Hf3O3N2 [Cmcm], O vacancy, site 8f at 0 0.04 0.12, in the growth that favours it most by r2SCAN with HSE06 band edges (remark: further charges may be stable) → midgap formation energy 1.70 eV